First-principles data

Q: What does ωB97M-V//ωB97X-D3(BJ) give for the gas-phase dissociation SiF(OMe)⁺ → SiF + OCH3⁺ (rearranged) (remark: not checked against measurements)?
A: The dissociation energy at 0 K is 2.61 eV.